First-principles data

We ran B3LYP-D4/C-PCM with no outer waters on [WOF$_5$]²⁻(aq) (S = 1/2 state in an octahedral environment) and found that its smallest bond length between W and F is 1.989 Å, its maximum W–F bond length is 2.031 Å and its length of the terminal W–oxo bond is 1.740 Å.